When a gallium atom occupying a germanium lattice site (site 1 of 2) in ordered Hf0.5Zr0.5GeO4 [I-4] (substituted fraction x = 1/4) is calculated with DFT (PBE), the ΔE_sub is 1.46 eV.